substitutional N at the O site in a-InGaZnO with In:Ga:Zn = 2:2:1 (on O site, pre-defect bond distances to Ga/In/In = 1.89/2.08/2.09 Å) was studied in HSE06 (remark: a learned potential made the glass; not checked against measurements, and a related check on crystals missed; a single hole may be bound too weakly; one site in one model), where its charge-state transition level (0/+) under the CBM equals 0.01 eV, its charge-state transition level (−/0) under the CBM equals 1.15 eV, its charge-state transition level (0/+) referenced to the VBM equals 2.60 eV and its charge-state transition level (−/0) referenced to the VBM equals 1.45 eV.

L21 AlCu₂Zr (structure optimized with r2SCAN) was studied in r²SCAN + SOC + Boltzmann transport with a constant relaxation time (remark: the same calculation in r2SCAN missed its lab check on Hall coefficients for a constant mean free path), where its low-field ordinary Hall constant at 295 K (positive if hole-like) equals -2.24 ×10⁻¹⁰ m³/C.

the reaction Ru(acac)* → Ru(CH3C(O)CHC(CH2)O)* + H* on Ru(10-11) (acac: acetylacetonate) was studied in harmonic transition-state theory on rev-vdW-DF2 (remark: this method missed its lab check on barriers; close to its periodic image, so may depend on the cell's size; the barrier may be too low, as DFT didn't follow the whole path), where its log10 k_fwd (s⁻¹) at 200 °C equals 10.2, its log10 k_fwd (s⁻¹) at 300 °C equals 10.6, its log10 k_fwd (s⁻¹) at 400 °C equals 10.9 and its 300 °C reverse rate constant per site at unit coverages, log10(k/s⁻¹) equals 5.4.

Ge2H6 adsorbed on clean Si(100)-p(2×2) with buckled dimers (1.18 nm² of surface per supercell) was studied in HSE06-D3(BJ)//r²SCAN+rVV10 (remark: not checked against measurements), where its molecular ΔE_ads (negative for binding) equals -0.92 eV.

Within r²SCAN, an O atom (of a hydroxyl; neighbours Ga at 1.88 Å (which has 5 O), Ga at 2.08 Å (6 O); H at 0.968 Å; 0.97 Å from the defect) at interstitial H (charge -1; as a hydroxyl; nearest metals Ga at 2.4 Å, Ga at 2.4 Å, Ga at 2.8 Å, Ga at 3.2 Å and Ga at 3.4 Å) in Ga₂O₃ in the amorphous phase (remark: such values missed their lab check; a learned potential made the glass; metals trap two of the electrons, and in HSE06 such forms are almost never as stable as charge +1; includes a lasting rearrangement of the glass; the sign means little, as η is near 1) is found to have a C_Q(¹⁷O) of 6.71 MHz and an EFG asymmetry parameter η of 0.96.

Within HSE06-D3(BJ)//r²SCAN+rVV10, the etch step *AlF + HCl(g) → *AlF-Cl + H (on 1 O) (HCl splitting its H-Cl bond) on a-Al₂O₃ surface at a coverage of 7.2 F nm⁻² (at a site with one Al that starts bonded to F at 1.78, O at 1.80, O at 1.88, O at 1.88 and O at 1.88 Å, 1.11 nm² cell) (remark: not checked against measurements; a surface atom is also pulled from its site; one patch of a glass that a learned potential made; one site of one small amorphous model; the surface is metastable, as it has a lower form) is found to have an E(product) − E(separated reactants) of -1.14 eV.

Within r²SCAN, Pca2₁ HfO₂ (film orientation (111), biaxial strain +2%, domain state: single, tensor axes: 1 = long axis, 3 = P direction from the fluorite reference) (remark: not checked against measurements) is found to have an elastic modulus C44 of 90 GPa, an elastic modulus C55 of 69 GPa and an elastic modulus C66 of 117 GPa.

Within transition-state theory on r²SCAN+rVV10 (no better than guessing on published processes), the initial uptake of tetrakis(dimethylamido)hafnium after the inhibitor butanal (100 Pa; a full layer wherever it stays) on pristine W(110) compared to a-HfO₂ with a surface OH density of 6.7 per nm² (P_prec = 10 Pa) (remark: this method missed its lab check on sticking probabilities; first steps on ideal surfaces, not a film's selectivity; one patch of a glass that a learned potential made; this approach missed its lab check on selectivity; uptake on HfO2 is rough; uptake on W(110) may be too high) is found to have a lg of the substrate-to-substrate uptake rate ratio, W(110) divided by HfO₂, T = 150 °C of -17.8, a lg of the substrate-to-substrate uptake rate ratio, W(110) divided by HfO₂, T = 250 °C of -16.5 and a lg of the substrate-to-substrate uptake rate ratio, W(110) divided by HfO₂, T = 350 °C of -15.5.

Rhenium replacing aluminum (ReAl) in L12 scandium trialuminide was studied in r²SCAN (remark: not checked against measurements), where its lowest principal value of the force dipole tensor (positive when it dilates the crystal) equals -1.6 eV, its intermediate principal elastic dipole component (sign convention: positive = expansive) equals -1.6 eV and its elastic dipole tensor, max. principal value (> 0 for expansion) equals 1.4 eV.

A C atom (in a molecule with no bond to the surface; bonded to 3 H and Hf) of intact adsorbed Hf(MeCp)2Me(OMe) on amorphous SiO₂ with a surface Si-CH₃ density of 4.1 nm⁻² (surface coverage 0.69 nm⁻²) was studied in r²SCAN ΔSCF on r²SCAN+rVV10 geometries (remark: its lab check passed, but had no case like this; one small patch, and a learned potential made the glass), where its binding energy E_b of the carbon 1s level with respect to the vacuum level of the surface without adsorbates (calibrated to one measured line) equals 287.47 eV.

the reaction CH3CCH* → CH2CCH* + H* on Si-terminated CoSi2(111) was studied in harmonic transition-state theory on r²SCAN+rVV10//rev-vdW-DF2 (remark: the same calculation in rev-vdW-DF2 missed its lab check on barriers), where its log10 k_fwd (s⁻¹) at 200 °C equals -1.9, its log10 k_fwd (s⁻¹) at 300 °C equals 0.7, its log10 k_fwd (s⁻¹) at 400 °C equals 2.5, its 300 °C reverse rate constant per site at unit coverages, log10(k/s⁻¹) equals 5.5 and its reactive sticking coefficient at 300 °C (log10) equals 0.0.

Within ωB97X-D3(BJ), the gas-phase ligand-exchange TS for WOCl₄ + SiH(CH₃)₃ → WH(O)Cl₃ + SiCl(CH₃)₃ (singlet reaction channel) is found to have a magnitude of ν_imag of 141 cm-1, a tungsten–silicon interatomic distance for the additional bond joining the reactants of 3.22 Å, a Mayer bond order of the extra tungsten–silicon bond connecting the two reactant fragments of 0.15 and a Hirshfeld charge of the first reactant fragment of -0.13 e.

an isolated pair of neutral Pd and Cs atoms (lowest electronic state found, relative to the separate atoms) was studied in scalar-relativistic MP2 (remark: not checked against measurements), where its potential energy of interaction with the atoms 0.45 Å apart equals 4669.9 eV, its potential energy of interaction with the atoms 0.5 Å apart equals 3466.2 eV, its potential energy of interaction with the atoms 0.6 Å apart equals 1961.4 eV, its potential energy of interaction with the atoms 0.9 Å apart equals 448.6 eV, its potential energy of interaction with the atoms 1 Å apart equals 282.1 eV and its potential energy of interaction with the atoms 1.1 Å apart equals 177.0 eV.

An O atom (bonded to 1 In, 2 Ga and 1 Zn; to 1 In, 1 Ga and 1 Zn without the defect; 2.94 Å from the defect) at interstitial H (charge -1; as a hydroxyl; nearest metals Zn at 2.6 Å, In at 2.7 Å, In at 2.7 Å, In at 2.7 Å and In at 2.9 Å) in a-InGaZnO₄ (cooling rate 270 K/ps) was studied in r²SCAN (remark: not checked against measurements; a learned potential made the glass; it may ionize in a larger cell; metals trap two of the electrons, and in HSE06 such forms are almost never as stable as charge +1; without the cell's charged background, about 0.2 eV higher per unit of positive charge; with the core hole its sign may differ), where its initial-state ΔBE(O 1s) vs. the O mean in the defect-free film equals -0.28 eV and its O 1s binding energy shift in the initial-state approximation, relative to the same atom without the defect equals -0.33 eV.

Within r²SCAN-D4//ωB97X-D3(BJ), the gas-phase dissociative electron attachment e⁻ + B(allyl)Me2 → B(allyl)Me + CH3⁻ (remark: not checked against measurements) is found to have a minimum energy thermochemically required for the reaction at 0 K of 3.37 eV.

A silicon self-interstitial (Siᵢ) in β-trisilicon tetranitride (charge -1, spin 1/2, about Cs symmetry, nucleus: N with 3 Si at 1.74 to 1.76 Å, 2.89 Å from the atom with the most spin) was studied in HSE06, where its ¹⁴N isotropic hyperfine coupling constant equals -1.11 MHz, its ¹⁴N anisotropic hyperfine constant b (A∥ = a + 2b) equals -0.17 MHz, its ¹⁴N quadrupole coupling constant e²qQ/h equals -2.73 MHz, its EFG asymmetry parameter η equals 0.01, its spin density integrated over the atom's Voronoi cell equals -0.003 electrons and its p contribution to the site's PAW-sphere spin magnetisation equals -0.003 electrons.

Within RPBE + transition-state theory with r²SCAN vibrations, a missing Ir atom in the fcc Ir(311) surface (ideal truncation of the bulk crystal) (remark: the same calculation in r2SCAN missed its lab check on pure metals' adatoms) is found to have a base-10 logarithm of the defect diffusion coefficient (cm²/s) across [01̄1] at 300 °C of -16.9, a log10 of the surface mass-transport diffusion coefficient δD across [01̄1] in cm³/s at 100 °C of -40.7, a log10 of the surface mass-transport diffusion coefficient δD across [01̄1] in cm³/s at 300 °C of -29.4 and a log10 of the surface mass-transport diffusion coefficient δD across [01̄1] in cm³/s at 400 °C of -26.3.

Within HSE06, the carbon-lithium pair (CN–LiAl) in aluminium nitride (lowest formation energy configuration for each q) (remark: not checked against measurements) is found to have a V_rel (q = -1, E_F = VBM) of 6.5 Å³, a V_rel (q = -1, E_F = CBM) of -0.5 Å³, a linear strain dependence of the formation energy under in-plane biaxial tension on (001), defect charge -1, Fermi level pinned at the valence band edge of -346 meV/% and a strain sensitivity of the charged-state formation energy at the VBM, q = -1, uniaxial tensile stress along [100], signed per unit tensile strain of -123 meV/%.

Within ωB97X-D3(BJ), the transition state (TS) of CH₃CH₂OH(g) + SiH(OSiH₃)₃(g) → H₂(g) + Si(OSiH₃)₃(OCH₂CH₃)(g) (singlet path; second reactant: a molecular model of a hydride; surface modeled: silica) is found to have a length of the forming Si–O bond of 1.79 Å and a Mayer bond order between the bond-forming Si and O atoms of 0.77.

a Si dangling bond with three Si back-bonds in the near-interface region of Si(001) covered by Si₂N₂O (1.0 Å into the Si from interface 2, total charge 0, reaction: Si-H + H′2 → Si-H′ + HH′) was studied in HISS (remark: one path at one site in one model; the same calculation in HSE06 missed its lab check), where its activation energy of the forward reaction equals 2.05 eV, its reverse barrier equals 2.05 eV and its energy difference between final and initial states, E_f − E_i equals 0.00 eV.

A carbon interstitial (Cᵢ) in germanium (spin magnetic moments of 0 and 1 μB in charge states 0 and -1, respectively) was studied in DD-r²SCAN (remark: the spin is unsure; a lower electronic state was found; the carrier changes its orbital on the way; one vibration describes it poorly; such barriers missed their lab check, and real ones can be far lower), where its classical hole trapping barrier from configuration-coordinate potential energy curves, defect charge -1 before capture equals 0.16 eV.

Within r²SCAN, diffusion of the Al vacancy along the Σ5 (310)[001] symmetric tilt grain boundary in CsCl-type IrAl (remark: not checked against measurements) is found to have a barrier height for diffusive migration along [001] of 1.02 eV, a barrier height for diffusive migration along [13̄0] of 3.42 eV, an excess migration barrier over bulk for the easiest direction of -1.49 eV and a migration barrier in the easiest direction minus the bulk's, plus the segregation energy of -1.03 eV.

Within RPBE//rev-vdW-DF2, the reaction Mo(EtCp)* → Mo* + (EtCp)* on Mo(110) (remark: this method puts whole depositions too far uphill) is found to have an energy of reaction with all species adsorbed separately of -0.34 eV.

the gas-phase dissociative ionization e⁻ + Si(OMe)3(OiPr) → Si(OMe)2(OiPr)⁺ + OCH3 + 2 e⁻ was studied in B2GP-PLYP-D3(BJ)//ωB97X-D3(BJ) (remark: not checked against measurements), where its minimum energy thermochemically required for the reaction at 0 K equals 11.13 eV.

gaseous TiOI2 (name: diiodooxotitanium) was studied in CCSD(T)//ωB97X-D3(BJ) (remark: not checked against measurements; probably a little low, as the bonds to iodine come out too short), where its vertical electron affinity (VEA) equals 2.35 eV and its anion VDE equals 2.77 eV.

Within PBE0-D3(BJ)/SMD//B3LYP-D4 with no outer waters, the aqueous conversion of [MoCl3(OH)(H2O)2] (octahedral, triplet) to [MoCl3(OH)(H2O)2] (octahedral, singlet) (remark: not checked against measurements) is found to have a standard Gibbs energy change at 25 °C of 87.7 kJ/mol.

TiF* → Ti* + F* on the N,Ti-terminated (100) face of TiN was studied in r²SCAN+rVV10//rev-vdW-DF2 (remark: this method puts whole depositions too far uphill), where its energy of reaction with all species adsorbed separately equals 1.08 eV.

Within r²SCAN+rVV10, the reaction HfI4 → HfI3* + I* at a full inhibitor layer of acetic acid (bound by AcOH → C2H3O2* + ½ H2; 7.4 per nm²) on bare (110) face of tungsten (1.48 nm² of surface per supercell) (remark: not checked against measurements; from a constrained structure, not a true saddle) is found to have a transition-state energy relative to the separated reactants of 3.55 eV, an energy barrier with respect to the adsorbed state of 4.06 eV and a ΔE‡ shift of the TS level by the inhibitor (inhibited − uninhibited, best site on each) of 8.74 eV.

vacancy-compensated Be-doped Pca2₁ Hf₀.₅Zr₀.₅O₂, Be on 9.38% of cation sites and vacancies on 4.69% of O sites (fully relaxed, single Zr₁₅Hf₁₄Be₃O₆₁ SQS) was studied in LDA (remark: not checked against measurements), where its direction-averaged optical permittivity equals 5.08.

Within rev-vdW-DF2//r²SCAN+rVV10, the reaction AlMe3 → AlMe2* + Me* (AlMe3 = trimethylaluminium) at a full inhibitor layer of acetic acid (bound by AcOH → C2H3O2* + ½ H2; 6.7 per nm²) on bare (111) face of copper (1.48 nm² of surface per supercell) (remark: not checked against measurements; from a constrained structure, not a true saddle; the inhibitors move aside, over an unknown barrier) is found to have a transition-state energy relative to the separated reactants of 0.25 eV, an energy barrier with respect to the adsorbed state of 0.58 eV and a ΔE‡ shift of the TS level by the inhibitor (inhibited − uninhibited, best site on each) of 0.81 eV.

Within LDA on r²SCAN+rVV10 geometries, tetragonal (P4mm) KNbO₃(001) sandwiched between short-circuited Au(001) electrodes (17 cation planes thick, ending in KO, fcc Au strained to fit the film, abrupt single-domain model) (remark: the same calculation in r2SCAN+rVV10 missed its lab check; a band edge is near the Fermi level in r2SCAN+rVV10, so carriers may spill into the film; includes any change in the interface's bonding) is found to have a switching-induced shift of the electron injection barrier (P away from minus toward the electrode) of 0.36 eV.

gaseous Ru(CO)2(NH3) (name: amminedicarbonylruthenium) was studied in binary-encounter-Bethe (BEB) theory on Hartree-Fock orbitals with an ωB97M-V threshold (remark: not checked against measurements; Hartree-Fock's electronic state may differ from DFT's), where its total EI cross section (50 eV) equals 14.0 Å², its total EI cross section (70 eV) equals 15.1 Å², its total EI cross section (100 eV) equals 15.0 Å², its total EI cross section (200 eV) equals 12.4 Å², its total EI cross section (500 eV) equals 7.57 Å² and its total EI cross section (1000 eV) equals 4.66 Å².